formula & space group & theory & result \\
\hline
KLuO$_{2}$ & P6$_{3}$/mmc, no. 194 & SevenNet-0 (machine-learned potential) & G$_{Hill}$ 49.58 GPa; VRH-averaged elastic modulus E 125.7 GPa; single-crystal elastic constant C11 201.0 GPa; single-crystal elastic constant C12 65.29 GPa; single-crystal elastic constant C13 36.17 GPa; single-crystal elastic constant C33 150.5 GPa \\
AgAlSiS$_{4}$ & I$\bar{4}$, no. 82 & MACE-MPA-0 (machine-learned potential) & G$_{Hill}$ 17.73 GPa; VRH-averaged elastic modulus E 46.45 GPa; single-crystal elastic constant C11 58.87 GPa; single-crystal elastic constant C12 24.04 GPa; single-crystal elastic constant C13 35.83 GPa; single-crystal elastic constant C33 60.24 GPa \\
Cs$_{4}$AuCuAs$_{2}$ & C2/m, no. 12 & PET-MAD-S 1.6 (machine-learned potential) & G$_{Hill}$ 7.05 GPa; VRH-averaged elastic modulus E 18.58 GPa; Poisson's ratio ν$_{H}$ in the Hill approximation 0.318; polycrystalline longitudinal elastic wave velocity v$_{l}$ 2.205 km s⁻¹; polycrystalline transverse sound velocity 1.139 km s⁻¹; θ$_{D}$ from elastic constants 115.0 K \\
LaPdGaAl & R3m, no. 160 & PET-OMAD-S (machine-learned potential) & G$_{Hill}$ 29.53 GPa; VRH-averaged elastic modulus E 79.07 GPa; single-crystal elastic constant C11 145.7 GPa; single-crystal elastic constant C12 75.19 GPa; single-crystal elastic constant C13 51.41 GPa; single-crystal elastic constant C33 105.8 GPa \\